{"formula": "Zr3CP", "sg": "Cmcm", "xc": "DFT (r2SCAN)", "elastic constant (C44) [GPa]": 86.1, "elastic constant (C55) [GPa]": 124, "elastic constant (C66) [GPa]": 137}
{"formula": "Na2Cd(SO4)2·2H2O", "sg": "P21/c", "xc": "DFT (r2SCAN)", "elastic constant (C44) [GPa]": 14.5, "elastic constant (C55) [GPa]": 31.9, "elastic constant (C66) [GPa]": 18.1, "elastic constant (C15) [GPa]": -8.0, "elastic constant (C25) [GPa]": 0.6, "elastic constant (C35) [GPa]": -2.6}
{"formula": "YBi₄S₇", "sg": "Cm", "xc": "r2SCAN+rVV10", "elastic constant (C46) [GPa]": 2.8}
{"formula": "YNiCu", "sg": "Pmma", "xc": "DFT (r2SCAN)", "elastic constant (C11) [GPa]": 149, "elastic constant (C12) [GPa]": 69.5, "elastic constant (C13) [GPa]": 106, "elastic constant (C22) [GPa]": 106, "elastic constant (C23) [GPa]": 73.3, "elastic constant (C33) [GPa]": 147}
{"formula": "SrTm2O4", "sg": "Pnma", "xc": "DFT (r2SCAN)", "elastic constant (C44) [GPa]": 80.7, "elastic constant (C55) [GPa]": 70.0, "elastic constant (C66) [GPa]": 67.9}
{"formula": "Sr₂MgRhO₆", "sg": "I4/m", "xc": "DFT (r2SCAN)", "elastic constant (C11) [GPa]": 222, "elastic constant (C12) [GPa]": 83.5, "elastic constant (C13) [GPa]": 106, "elastic constant (C33) [GPa]": 215, "elastic constant (C44) [GPa]": 38.3, "elastic constant (C66) [GPa]": 80.7}
{"formula": "ordered Sr₀.₅Ca₀.₅B₆", "sg": "P4/mmm", "xc": "DFT (r2SCAN)", "elastic constant (C11) [GPa]": 444, "elastic constant (C12) [GPa]": 9.6, "elastic constant (C13) [GPa]": 9.5, "elastic constant (C33) [GPa]": 444, "elastic constant (C44) [GPa]": 60.9, "elastic constant (C66) [GPa]": 63.7}
{"formula": "Sr₂GaGe₃", "sg": "Cm", "xc": "DFT (r2SCAN)", "elastic constant (C11) [GPa]": 102, "elastic constant (C12) [GPa]": 11.2, "elastic constant (C13) [GPa]": 29.8, "elastic constant (C22) [GPa]": 118, "elastic constant (C23) [GPa]": 41.2, "elastic constant (C33) [GPa]": 84.1}
{"formula": "MnZn2Ga", "sg": "P4/mmm", "xc": "DFT (r2SCAN)", "elastic constant (C11) [GPa]": 145, "elastic constant (C12) [GPa]": 59.2, "elastic constant (C13) [GPa]": 61.5, "elastic constant (C33) [GPa]": 161, "elastic constant (C44) [GPa]": 64.1, "elastic constant (C66) [GPa]": 63.8}
{"formula": "CaLaMnCrO₆", "sg": "Pc", "xc": "r2SCAN+U", "elastic constant (C46) [GPa]": 1.4}
{"formula": "MgZrAg₂", "sg": "Fm3̄m", "xc": "DFT (r2SCAN)", "elastic constant (C11) [GPa]": 125, "elastic constant (C12) [GPa]": 87.5, "elastic constant (C44) [GPa]": 58.3}
{"formula": "Ba₂CePtO₆", "sg": "Fm3̄m", "xc": "DFT (r2SCAN)", "elastic constant (C11) [GPa]": 282, "elastic constant (C12) [GPa]": 89.0, "elastic constant (C44) [GPa]": 52.8}
{"formula": "NASICON-type Ti₄Sn(PO₄)₆", "xc": "DFT (r2SCAN)", "elastic constant (C11) [GPa]": 124, "elastic constant (C12) [GPa]": 5.7, "elastic constant (C13) [GPa]": 60.3, "elastic constant (C33) [GPa]": 179, "elastic constant (C44) [GPa]": 65.2, "elastic constant (C14) [GPa]": -10.3}
{"formula": "La₄NiSn₈", "sg": "Pmm2", "xc": "DFT (r2SCAN)", "elastic constant (C11) [GPa]": 125, "elastic constant (C12) [GPa]": 40.2, "elastic constant (C13) [GPa]": 37.0, "elastic constant (C22) [GPa]": 105, "elastic constant (C23) [GPa]": 43.3, "elastic constant (C33) [GPa]": 68.9}
{"formula": "LaMn₂C₂", "sg": "Fddd", "xc": "DFT (r2SCAN)", "elastic constant (C44) [GPa]": 26.3, "elastic constant (C55) [GPa]": 90.7, "elastic constant (C66) [GPa]": 12.3}
{"formula": "V₅Fe₄P₄", "sg": "I4/m", "xc": "DFT (r2SCAN)", "elastic constant (C16) [GPa]": -7.9}
{"formula": "MoIrZn", "sg": "P4mm", "xc": "DFT (r2SCAN)", "elastic constant (C11) [GPa]": 466, "elastic constant (C12) [GPa]": 84.2, "elastic constant (C13) [GPa]": 152, "elastic constant (C33) [GPa]": 258, "elastic constant (C44) [GPa]": 146, "elastic constant (C66) [GPa]": 98.0}
{"formula": "Cu₆Ge", "sg": "R3̄m", "xc": "DFT (r2SCAN)", "remark": "elastically unstable", "elastic constant (C11) [GPa]": 252, "elastic constant (C12) [GPa]": 119, "elastic constant (C13) [GPa]": 86.7, "elastic constant (C33) [GPa]": 272, "elastic constant (C44) [GPa]": 27.6, "elastic constant (C14) [GPa]": 44.5}
{"formula": "Ca4Nb2O9", "sg": "P21/c", "xc": "DFT (r2SCAN)", "elastic constant (C11) [GPa]": 230, "elastic constant (C12) [GPa]": 85.1, "elastic constant (C13) [GPa]": 74.8, "elastic constant (C22) [GPa]": 228, "elastic constant (C23) [GPa]": 84.2, "elastic constant (C33) [GPa]": 229}
{"formula": "Sr₂PdPt", "sg": "P2₁/m", "xc": "DFT (r2SCAN)", "elastic constant (C44) [GPa]": 27.7, "elastic constant (C55) [GPa]": 21.8, "elastic constant (C66) [GPa]": 30.1, "elastic constant (C15) [GPa]": -0.2, "elastic constant (C25) [GPa]": 2.8, "elastic constant (C35) [GPa]": 3.1}
{"formula": "NiRhP", "sg": "P4/nmm", "xc": "DFT (r2SCAN)", "elastic constant (C11) [GPa]": 312, "elastic constant (C12) [GPa]": 178, "elastic constant (C13) [GPa]": 186, "elastic constant (C33) [GPa]": 451, "elastic constant (C44) [GPa]": 86.2, "elastic constant (C66) [GPa]": 106}
{"formula": "BaCuScTe₂S", "sg": "Cmcm", "xc": "r2SCAN+rVV10", "elastic constant (C44) [GPa]": 36.5, "elastic constant (C55) [GPa]": 28.3, "elastic constant (C66) [GPa]": 37.3}
{"formula": "HfZrZnN", "sg": "Cmcm", "xc": "DFT (r2SCAN)", "elastic constant (C44) [GPa]": 78.9, "elastic constant (C55) [GPa]": 103, "elastic constant (C66) [GPa]": 85.5}
{"formula": "NbON", "sg": "P1", "xc": "DFT (r2SCAN)", "elastic constant (C45) [GPa]": 2.5, "elastic constant (C46) [GPa]": -2.2, "elastic constant (C56) [GPa]": 1.8}
{"formula": "Ti4TaIr", "sg": "C2/m", "xc": "DFT (r2SCAN)", "elastic constant (C46) [GPa]": 0.6}
{"formula": "Ni₂SiP", "sg": "Pbca", "xc": "DFT (r2SCAN)", "elastic constant (C11) [GPa]": 284, "elastic constant (C12) [GPa]": 135, "elastic constant (C13) [GPa]": 110, "elastic constant (C22) [GPa]": 249, "elastic constant (C23) [GPa]": 146, "elastic constant (C33) [GPa]": 254}
{"formula": "MgNi2AsO6", "sg": "P1", "xc": "r2SCAN+U", "elastic constant (C44) [GPa]": 86.6, "elastic constant (C55) [GPa]": 84.9, "elastic constant (C66) [GPa]": 104, "elastic constant (C14) [GPa]": -2.3, "elastic constant (C15) [GPa]": 10.9, "elastic constant (C16) [GPa]": 12.0}
{"formula": "Rh2GeAs", "sg": "Pmc21", "xc": "DFT (r2SCAN)", "elastic constant (C44) [GPa]": 96.3, "elastic constant (C55) [GPa]": 90.2, "elastic constant (C66) [GPa]": 86.1}
{"formula": "NiRhTe₄", "sg": "P2/m", "xc": "r2SCAN+rVV10", "elastic constant (C11) [GPa]": 59.7, "elastic constant (C12) [GPa]": 29.3, "elastic constant (C13) [GPa]": 33.6, "elastic constant (C22) [GPa]": 133, "elastic constant (C23) [GPa]": 54.7, "elastic constant (C33) [GPa]": 132}
{"formula": "Li₃Al(BO₃)₂", "sg": "P1̄", "xc": "DFT (r2SCAN)", "elastic constant (C24) [GPa]": -29.4, "elastic constant (C25) [GPa]": 10.0, "elastic constant (C26) [GPa]": -12.4, "elastic constant (C34) [GPa]": -40.7, "elastic constant (C35) [GPa]": -2.3, "elastic constant (C36) [GPa]": 1.3}
{"formula": "CuAl", "sg": "P6̄m2", "xc": "DFT (r2SCAN)", "elastic constant (C11) [GPa]": 194, "elastic constant (C12) [GPa]": 88.4, "elastic constant (C13) [GPa]": 76.5, "elastic constant (C33) [GPa]": 273, "elastic constant (C44) [GPa]": 59.9}
{"formula": "V₄O₅F₇", "sg": "P1", "xc": "r2SCAN+U", "elastic constant (C45) [GPa]": -6.1, "elastic constant (C46) [GPa]": 3.6, "elastic constant (C56) [GPa]": -16.6}